r2SCAN+rVV10 with HSE06 band edges predicts that Pbca ZnAs(100) on Ia-3 Lu2O3(100) has a valence band offset Ev(ZnAs) − Ev(Lu₂O₃) of 3.62 eV and a conduction band offset Ec(ZnAs) − Ec(Lu₂O₃) of -1.18 eV. r2SCAN gives the 197Au Mössbauer resonance in Al₃Zn₄AuLa₂ (space group #115) a nuclear quadrupole splitting of Au of -0.46 mm/s, a main component Vzz of the EFG tensor at Au of -4.37 ×10²¹ V/m² and an Au quadrupolar asymmetry parameter ηQ of 0.00. r2SCAN with spin–orbit coupling gives ordered Hf₀.₅Ti₀.₅I₃ (space group #12) an orbital moment μL of Ti for spins parallel to [0.03 0 1] of -0.017 μ_B. r2SCAN gives PuCu₂LaO₂S₂ (space group #99) a 5d orbital population per La atom (occupied states) of 1.3, an occupied La 5d band center relative to the valence band maximum of -5.01 eV, a 4f orbital population per La atom (occupied states) of 0.2, an occupied La 4f band center relative to the valence band maximum of -3.89 eV, a 3d orbital population per Cu atom (occupied states) of 9.8 and an occupied Cu 3d band center relative to the valence band maximum of -3.06 eV. r2SCAN predicts that Ir₂Ca₃B (space group #15) has a light transmittance τv of a 10 nm layer of 40 %. r2SCAN predicts that PdAg₃F₇ (space group #8) has a u_rms(F) along a at 298 K of 0.149 Å, a root mean square displacement (RMSD) of F along the crystallographic b axis at 298 K of 0.152 Å and a 298 K rms displacement ⟨u_c²⟩^(1/2) of fluorine atoms of 0.166 Å. r2SCAN with spin–orbit coupling predicts that MgBaAsF (space group #129) has an intrinsic carrier concentration at 900 K of 8.8e+14 cm⁻³. r2SCAN with spin–orbit coupling gives RhFe₂ (space group #139) a magnetocrystalline anisotropy constant of 0.090 MJ/m³, a magnetic anisotropy energy (MAE) of 0.011 meV per magnetic atom, a magnetic anisotropy field HK of 0.11 T, a magnetic hardness parameter κ of 0.16 and a theoretical maximum energy product of 171 kJ/m³. r2SCAN predicts that Ba3SiO5 (space group I4/mcm) (at 300 K) has a four-phonon share of heat-carrying phonon scattering in per cent of 19 and a percentage of κ_lat carried by phonon coherences of 25. r2SCAN with spin–orbit coupling predicts that Al₂Ni₉Zr (space group #123) has a magnetocrystalline anisotropy constant of 0.0058 MJ/m³ and a magnetic anisotropy energy (MAE) of 0.0013 meV per magnetic atom. r2SCAN with spin–orbit coupling predicts that CrMnTlCl₆ (space group #149) has a Mn orbital magnetic moment (spin quantization axis along c) of 0.005 μ_B, a Mn orbital moment for magnetization along [1 1̄ 0] of 0.004 μ_B and a Cr orbital moment for magnetization along [1 1̄ 0] of -0.018 μ_B. r2SCAN+rVV10 shifted to the HSE06 gap predicts that C22H12S2 (space group P1) has a direct absorption edge (α = 10 μm⁻¹) of 2.25 eV. r2SCAN with spin–orbit coupling predicts that GaCoPt₂ (space group #139) has a Pt orbital magnetic moment (spin quantization axis along c) of 0.029 μ_B, a Ga orbital magnetic moment (spin quantization axis along c) of -0.005 μ_B, an orbital moment of Pt for a-axis magnetisation of 0.020 μ_B, an orbital moment of Co for a-axis magnetisation of 0.058 μ_B and an orbital moment of Ga for a-axis magnetisation of -0.004 μ_B. r2SCAN gives MgZrTi (space group Cmcm) a number of electrons per f.u. not assigned to any atom of 0.12. r2SCAN with spin–orbit coupling gives MgNb3Co8 (space group P3m1) a magnetocrystalline anisotropy constant of 0.095 MJ/m³ and a magnetic anisotropy energy (MAE) of 0.012 meV per magnetic atom. r2SCAN+rVV10 shifted to the HSE06 gap gives Cs2N2Br (space group C2/m) a linear absorption coefficient (direct transitions, 589 nm) of 26 per μm.